DFT results

HfZrCoNi (Amm2); HSE12s; electronic DOS in a window of about ±0.2 eV centered on the Fermi energy: 0.637 states/eV per atom; avg. Fermi velocity v$_{F}$: 3.419 10⁵ m/s
Sr$_{6}$Zn$_{5}$Al (Cmmm), (010)-oriented surface, 16.2 Å thick film; r2SCAN+D3(BJ)-ATM; electronic DOS in a window of about ±0.2 eV centered on the Fermi energy: 0.796 states/eV per atom